First-principles data

According to PBEsol, a (111) film of Ta (elemental tantalum) (film thickness ~13 Å) has a DOS near EF (about ±0.2 eV) of 1.294 states/eV per atom.
According to rVV10, the (001) face of ThB₁₂ (thorium dodecaboride) (Fm3̄m) (3.8 Å thick) (remark: doubtful) has a DOS near EF (about ±0.2 eV) of 0.156 states/eV per atom.
According to PBEsol, a (001) film of FeB (about 8 Å thick) has a DOS near EF (about ±0.2 eV) of 0.668 states/eV per atom, a spin polarisation in the vicinity of the Fermi level of -45.18 % and a maximum spin magnetic moment on a single atom of 1.793 μ_B.
At the PBE level, the (100) face of TiVO₄ (Cmmm) (13.0 Å thick) shows a DOS near EF (about ±0.2 eV) of 0.268 states/eV per atom, a spin polarisation in the vicinity of the Fermi level of 99.01 % and a maximum spin magnetic moment on a single atom of 0.972 μ_B.
According to PBEsol, the (110) surface of LiRuIn2 (Fm-3m) (9.1 Å film) has a DOS near EF (about ±0.2 eV) of 0.467 states/eV per atom.
At the PBE level, the (101̄0) face of CoPd (R3̄m) (6.2 Å thick) shows a DOS near EF (about ±0.2 eV) of 1.242 states/eV per atom, a spin polarisation in the vicinity of the Fermi level of -76.48 % and a maximum spin magnetic moment on a single atom of 1.985 μ_B.
According to PBEsol, the (100) face of RhAuPb₄ (I422) (7.1 Å thick) has a DOS near EF (about ±0.2 eV) of 0.545 states/eV per atom.
According to LDA, the (001) surface of CuSe2 (Pa-3) (12.0 Å film) has a DOS near EF (about ±0.2 eV) of 0.557 states/eV per atom.
At the PBEsol level, the (010) face of TiTaAl₄ (Amm2) (3.9 Å thick) shows a DOS near EF (about ±0.2 eV) of 0.690 states/eV per atom.
According to vdW-DF-cx, a (111) film of PdAu3 (about 9 Å thick, with Cu for the outermost Au) (remark: doubtful) has a DOS near EF (about ±0.2 eV) of 0.339 states/eV per atom.
At the PBE level, the (001) face of HfTa₂Si₆ (C222) (6.6 Å thick) shows a DOS near EF (about ±0.2 eV) of 0.935 states/eV per atom.
At the PBEsol level, the (11-20) surface of Ti2OS2 (P-6m2) (10.0 Å film) shows a DOS near EF (about ±0.2 eV) of 0.320 states/eV per atom.
According to PBE+D3(BJ), a sheet of SnCuO₂ (P4mm) (N = 2 layers) (remark: doubtful) has a DOS near EF (about ±0.2 eV) of 0.310 states/eV per atom.
According to PBE, a (010) film of TaWSi4 (about 8 Å thick ({001} on the underlying tetragonal axes), with Al for the outermost Si) (remark: doubtful) has a DOS near EF (about ±0.2 eV) of 0.513 states/eV per atom.
According to r2SCAN, the (010) surface of Pd4Ni2Si3 (Amm2) (10.6 Å film) has a DOS near EF (about ±0.2 eV) of 0.281 states/eV per atom.
According to PBE, the (010) face of TaW (Cmmm) (11.4 Å thick) has a DOS near EF (about ±0.2 eV) of 0.785 states/eV per atom.
At the LDA level, the (010) face of orthorhombic dinickel germanide (5.7 Å thick) shows a DOS near EF (about ±0.2 eV) of 0.655 states/eV per atom.
According to LDA, LiRuGa₂ (Fm3̄m) has a DOS near EF (about ±0.2 eV) of 0.428 states/eV per atom and a Fermi velocity averaged over the Fermi surface of 7.049 10⁵ m/s.
According to WC, the (112̄0) face of CdCrSe₂ (R3m) (8.3 Å thick) has a DOS near EF (about ±0.2 eV) of 0.239 states/eV per atom, a spin polarisation in the vicinity of the Fermi level of 100 % and a maximum spin magnetic moment on a single atom of 4.005 μ_B.
According to LDA, the (110) surface of Heusler TiRu2Al (Fm-3m) (8.5 Å film) has a DOS near EF (about ±0.2 eV) of 0.722 states/eV per atom.
At the PBE level, the (100) face of Hf₄N₃ (I4/mmm) (4.5 Å thick) (remark: doubtful) shows a DOS near EF (about ±0.2 eV) of 0.366 states/eV per atom.
At the r2SCAN level, a (11-20) film of MoB₂ (molybdenum diboride) (about 11 Å thick, with niobium in place of the outermost molybdenum) shows a DOS near EF (about ±0.2 eV) of 0.414 states/eV per atom.
At the LDA level, rocksalt zirconium(III) nitride (Fm3̄m) shows a DOS near EF (about ±0.2 eV) of 0.329 states/eV per atom and a Fermi velocity averaged over the Fermi surface of 10.29 10⁵ m/s.
At the r2SCAN+D3(BJ) level, the (101) face of khatyrkite (Al₂Cu) (9.4 Å thick) shows a DOS near EF (about ±0.2 eV) of 0.348 states/eV per atom.